First-principles data

compound, symmetry, functional, remark, "E_mix (ref. NbP₂ and TaP₂, both C2/m) [meV/atom]"
ordered Ta₀.₇₅Nb₀.₂₅P₂, P1, HSE06, doubtful: it includes the strain energy of another functional's geometry, -0.167
ordered Ta₀.₅Nb₀.₅P₂, P1̄, r2SCAN, -, -0.718